First-principles data

Crystal, Symmetry, Method, Mixing enthalpy with respect to Cmc21 Cu2SiSSe2 and Cmc21 Ag2SiSSe2 [meV/atom], Hole effective mass (harmonic mean over directions) [m₀]
AgCu3S2Se4Si2, #1, DFT (PBEsol), 6.629, 0.685